Calculated properties

rSCAN predicts that Ca$_{2}$O$_{6}$WZn [I4/m] has a calculated direct band gap of 3.279 eV.
SCAN predicts that Cd3Hg2ZnTe6 [Cm] has a calculated E$_{g}$ of 0.3 eV.
PET-OMat-S (machine-learned potential) gives Ga$_{4}$Hg$_{3}$Sr$_{2}$Zn [P$\bar{4}$m2] (remark: without LO-TO splitting) a highest phonon wavenumber at q = 0 (without LO–TO splitting) of 165 1/cm.
LDA predicts that Ca2Li4Zn3Ga [P-4m2] (on the lattice of Ca2Au4Zn3Ga) (remark: doubtful) has a mean density of states in a window of roughly ±0.2 eV centred on E$_{F}$ of 0.534 states/eV per atom.